DFT results

1. SnBi2ZrO6 in R3: DFT-HSE06 calculated E_gap 2.6 eV
2. Fe3Mn2 in I4/mmm: DFT-PBEsol average DOS within approximately ±0.2 eV of the Fermi level 1.251 states/eV per atom, spin polarisation in the vicinity of the Fermi level 47.04 %, maximum atom-resolved spin moment 2.132 μB, magnetocrystalline anisotropy K per atom (K > 0 for an easy axis) 0.028 meV per atom, magnetocrystalline anisotropy energy density (positive for an easy axis) 0.411 MJ/m³, orbital moment of the most magnetic element 0.044 μB
3. V3Se2Te4 in P3m1: r2SCAN+D3(BJ) formation energy -0.5 eV per atom
4. InGa5B2N8 in R3m: PET-OMat-S (machine-learned potential) frequency of the lowest Γ-point optical mode (negative values denote imaginary frequencies) 47.79 cm^-1
5. ordered ZrS0.2Se1.8 in P3m1: DFT (LDA) (remark: doubtful: the gap is so narrow that the bands may be inverted) average electron effective mass 0.45 m0
6. CuNiSbS3 in P212121, +0.5% biaxial strain in the (001) plane: DFT-HSE06 calculated E_gap 1.4 eV
7. CoAl4Cu3 in P3m1: DFT-PBEsol formation energy -0.1 eV per atom
8. Pd2Fe2Co3 in R3m: DFT-PBEsol formation energy 0.1 eV per atom
9. Nb4B2SnSe in P-6m2: DFT-PBEsol mean atomic volume 15 Å³ per atom
10. YOBr in P4/nmm, at the lattice parameters of SbOBr: rev-vdW-DF2 directional harmonic mean hole mass ⟨1/mh*⟩⁻¹ 0.997 m0
11. Sr2CoB2O6 in C2/m, ε_biax = +3% in the (001) plane: DFT-PBEsol mean atomic volume 12 Å³ per atom
12. Pb7SSe4Te2 in R-3m, +1.6% strain along the [11-20] axis, no transverse cell relaxation: DFT-PBEsol (remark: doubtful) directional harmonic mean hole mass ⟨1/mh*⟩⁻¹ 0.111 m0
13. CuAlF6 in P-3: DFT-PBEsol (remark: doubtful) calculated E_gap 0.9 eV
14. Fe3Pb2 in R-3m: DFT-PBEsol formation energy 0.3 eV per atom
15. Nb3TiGe2Sn2 in P3m1: DFT-HSE06 calculated E_gap 0.0 eV
16. Li2HgSiSe3Te in Cm: PET-MAD-S 1.6 (machine-learned potential) bulk elastic modulus 34 GPa